Calculated properties

HSE06 ΔSCF run on HfO2 on SiO2/Si(001), Hf atom (bonded to 5 O at 1.98 to 2.25 Å; 2.0 Å from the defect's centre; 2.7 Å into the amorphous HfO2 from the SiO2/HfO2 interface nearest the channel's upper face) at an O vacancy (charge 0; 3.5 Å into the amorphous HfO2 from the SiO2/HfO2 interface nearest the channel's upper face) in a stack (remark: atoms' shifts narrowly missed their lab check; one small model of the interface; a final state kept from drawing electrons into an empty level; the frozen core made Hf's shifts 21% too large in test molecules) finished: Hf 4f binding energy shift relative to the average inside the defect-free amorphous HfO2 = -1.13 eV
r²SCAN ΔSCF on HSE06 geometries run on m-HfO2(001) on a-SiO2, Hf atom (bonded to 7 O at 2.04 to 2.48 Å; 4.6 Å from the defect's centre; 1.2 Å into the monoclinic HfO2 from the interface) at interstitial H (charge +1; 0.6 Å into the amorphous SiO2 from the interface) in a stack (remark: atoms' shifts narrowly missed their lab check; one small model of the interface; the frozen core made Hf's shifts 21% too large in test molecules) finished: Hf 4f core-level shift relative to the same atom in the defect-free structure = 0.30 eV